DFT results

| Formula | Symmetry | Case | Functional | Electron work function [eV] |
|---|---|---|---|---|
| CoPTe | #14 | (100) face, 11.5 Å film | BLYP | 4.34 |
| Pd₂Te₃ | #167 | (10-11) face, 5.8 Å film | DFT-HSE06 | 4.96 |
| SrAu2Cu | R-3m | (10-10) surface, 10.2 Å film | DFT-PBEsol | 3.66 |
| WIr₂Al | - | (110) slab, about 10 Å thick | DFT-r2SCAN | 4.82 |